DFT results

| Compound | Symmetry | Case | Functional | Remark | Equilibrium activation energy for diffusion by the vacancy mechanism, relative to its most stable site [eV] |
|---|---|---|---|---|---|
| Rh | Fm-3m | dissolved Sb | optB86b-vdW on r2SCAN geometries | the same calculation in r2SCAN missed its lab check on differences between solutes | 3.53 |